rev-vdW-DF2 gives adsorbed Al(CH<sub>3</sub>)<sub>3</sub> on Mo(110) (cyclopentadienyl precoverage 2.3 nm⁻²) (slab area 1.75 × 10⁻¹⁴ cm² per cell) (remark: an adsorbed state may be short-lived; it may split as it lands) a shortest Al-Mo distance (adsorbate Al, surface Mo) of 2.78 Å, a shortest C-Mo distance (adsorbate C, surface Mo) of 2.42 Å, a shortest H-Mo distance (adsorbate H, surface Mo) of 2.15 Å and a maximum Al–C bond distance in the adsorbate of 2.10 Å.